DFT results

crystal  symmetry  case  theory  result
ordered CdS0.5Se0.5  R3m  under biaxial strain of -1% in the (0001) plane  SevenNet-l3i5+D3(BJ) (machine-learned potential)  cell volume per atom 26.7 A^3/atom
Pt1 S4 Sn1  -  sheet  optB88-vdW  EA 4.89 eV
Cd1 Pb5 Te6  C2/m  -2% strain applied along the [100] axis  HSE06@PBE  calculated lowest direct band-gap energy E_dir 1.136 eV
Ti2CN  P4/mmm  +3% biaxial strain in the (001) plane, other dimensions held  GFN1-xTB (tight binding)  ΔE vs. the undeformed cell 29.96 meV per atom; average in-plane stress (tensile positive) 15.11 GPa